Computed values

compound, case, functional, remark, result
an adlayer of chd on Ru(0001), "1.59 nm² cell, chd: 1,3-cyclohexadiene", r2SCAN+rVV10//rev-vdW-DF2, not checked against measurements, "mean energy of adsorption per adsorbed species at 0.6 nm⁻² (more negative = stronger binding, zero = unbound) -2.92 eV; mean energy of adsorption per adsorbed species at 1.3 nm⁻² (more negative = stronger binding, zero = unbound) -2.76 eV; mean energy of adsorption per adsorbed species at 1.9 nm⁻² (more negative = stronger binding, zero = unbound) -2.65 eV; mean energy of adsorption per adsorbed species at 2.5 nm⁻² (more negative = stronger binding, zero = unbound) -2.56 eV; mean energy of adsorption per adsorbed species at 4.4 nm⁻² (more negative = stronger binding, zero = unbound) -1.29 eV"
an adlayer of AlCl on Mo(111), 1.2 nm² cell, rev-vdW-DF2, not checked against measurements, "mean energy of adsorption per adsorbed species at 2.5 nm⁻² (more negative = stronger binding, zero = unbound) -3.59 eV; mean energy of adsorption per adsorbed species at 3.3 nm⁻² (more negative = stronger binding, zero = unbound) -3.61 eV; mean energy of adsorption per adsorbed species at 4.2 nm⁻² (more negative = stronger binding, zero = unbound) -3.58 eV; mean energy of adsorption per adsorbed species at 5.0 nm⁻² (more negative = stronger binding, zero = unbound) -3.51 eV; mean energy of adsorption per adsorbed species at 5.8 nm⁻² (more negative = stronger binding, zero = unbound) -3.46 eV; mean energy of adsorption per adsorbed species at 7.5 nm⁻² (more negative = stronger binding, zero = unbound) -3.28 eV"
an adlayer of CO on Si-terminated tetragonal MoSi2(112), 1.24 nm² cell, optB88-vdW//rev-vdW-DF2, not checked against measurements; at best metastable in rev-vdW-DF2; lies above a mixture of thinner and denser layers in rev-vdW-DF2, "mean energy of adsorption per adsorbed species at 12.9 nm⁻² (more negative = stronger binding, zero = unbound) -0.38 eV"